Calculated properties

Crystal	Theory	Remark	Result
a-Si–Zr–O–N (36.2 at.% Si, 4.9 at.% Zr, 11.8 at.% O and 47.1 at.% N)	r2SCAN with HSE06's shift	a learned potential made the glass	calculated Tauc band gap 3.868 eV; optical constant n at 633 nm 2.043
amorphous Nb71Ga19Ta10 oxide	r2SCAN with HSE06's shift	a learned potential made the glass	calculated Tauc band gap 4.152 eV; optical constant n at 633 nm 2.137
a-SiN:H (42 at.% Si, 35 at.% N and 23 at.% H, 2.465 g/cm3)	r2SCAN+rVV10	a learned potential made the glass	cv (harmonic, 500 K) 1.07 J/(g K); cv (harmonic, 600 K) 1.15 J/(g K)
a-SiAsSbSe (atomic ratio Si:As:Sb:Se = 25:7:10:58)	DFT-r2SCAN	a learned potential made the glass	low-frequency dielectric constant 7.966
amorphous Al58La42 oxynitride with 47% N	r2SCAN+rVV10	a learned potential made the glass	cv (harmonic, 500 K) 0.525 J/(g K); cv (harmonic, 600 K) 0.545 J/(g K)
a-Si–Al–B–O–N (22.7 at.% Si, 10 at.% Al, 4.5 at.% B, 54 at.% O and 8.8 at.% N)	DFT-r2SCAN	a learned potential made the glass	low-frequency dielectric constant 4.962
a-Si–Al–O (25.2 at.% Si, 9.8 at.% Al and 65 at.% O)	DFT-r2SCAN	a learned potential made the glass	energy of formation -2.948 eV/atom
a-Si–Al–O–N (33.8 at.% Si, 3.8 at.% Al, 40.6 at.% O and 21.8 at.% N)	DFT-HSE06	a learned potential made the glass	calculated bandgap with tail states 4.566 eV
amorphous Hf64Mg26Al10 oxide	r2SCAN+rVV10	a learned potential made the glass	mass density (ρ) 7.690 g/cm^3; modulus of elasticity in tension 141.237 GPa; mean number of nearest neighbours around a cation 5.792; average bond length 2.063 Å; formation energy E_f -3.516 eV/atom
amorphous Ge30Te38Se32	r2SCAN+rVV10	a learned potential made the glass; this method failed its lab check; its conductivities tend to be low	Allen–Feldman κ at 100 K 0.122 W m-1 K-1; Allen–Feldman κ at 150 K 0.128 W m-1 K-1; Allen–Feldman κ at 200 K 0.130 W m-1 K-1; Allen–Feldman κ at 250 K 0.132 W m-1 K-1; Allen–Feldman κ at 400 K 0.133 W m-1 K-1; Allen–Feldman κ at 500 K 0.133 W m-1 K-1
a-GeSbTeSe (atomic ratio Ge:Sb:Te:Se = 22:5:49:24)	r2SCAN+rVV10	a learned potential made the glass; its conductivities tend to be high	amorphous limit of thermal conductivity (Cahill–Pohl) at 300 K 0.24 W m-1 K-1; Cahill minimum lattice thermal conductivity κ_min at high temperature 0.24 W m-1 K-1; longitudinal speed of sound 2.15 km s⁻¹; shear sound velocity 1.16 km s⁻¹
amorphous Sn43Ga37Al13Zn7 oxide	r2SCAN+rVV10	a learned potential made the glass	mass density (ρ) 5.69 g/cm^3
amorphous Si62B21Zr17 oxide	r2SCAN+rVV10	a learned potential made the glass; this method failed its lab check; its conductivities tend to be low	Allen–Feldman κ at 600 K 0.869 W m-1 K-1
a-GeAsTeS (atomic ratio Ge:As:Te:S = 40:10:43:7)	r2SCAN+rVV10	a learned potential made the glass	cv (harmonic, 500 K) 0.262 J/(g K); cv (harmonic, 600 K) 0.263 J/(g K)
amorphous Ge34Si23Se43	r2SCAN+rVV10	a learned potential made the glass	cv (harmonic, 500 K) 0.369 J/(g K); cv (harmonic, 600 K) 0.373 J/(g K)
a-GeSbTeSe (atomic ratio Ge:Sb:Te:Se = 38:6:29:27)	r2SCAN+rVV10	a learned potential made the glass	cv (harmonic, 100 K) 0.201 J/(g K); cv (harmonic, 150 K) 0.232 J/(g K); cv (harmonic, 200 K) 0.246 J/(g K); cv (harmonic, 250 K) 0.253 J/(g K); cv (harmonic, 300 K) 0.257 J/(g K); cv (harmonic, 400 K) 0.262 J/(g K)